When alpha-quartz-type carbon dioxide (at 4 GPa) is calculated with DFT-PBE (remark: doubtful: it includes the strain energy of another functional's geometry), the enthalpy relative to the P41212 structure is 83.22 meV/atom.